Computed values

* ordered W0.5Mo0.5Te2 (Cm, monoclinic): r2SCAN meta-GGA formation energy -0.19 eV per atom
* CdMn3Sb4O14 (P3_121, trigonal): r2SCAN+U formation energy -1.75 eV per atom